Computed values

- clean MgO(100) slab, surface Mg atom (bonded to 5 O, and to F of the adsorbate; 0.2 Å above the adsorbate-free surface's top heavy atom; one of 2 alike) beside reacted NF3 (split into FN (on Mg and O) and 2 × F (on Mg)), surface coverage 0.71 nm⁻²: PBEsol ΔSCF on r2SCAN+rVV10 geometries (remark: its lab check passed, but had no case like this; its calibration, in a metal, may not carry over; other products may be lower) Mg 2p3/2 core-level binding energy (CLBE, from the surface's pre-adsorption vacuum level, aligned to one measured peak) 53.57 eV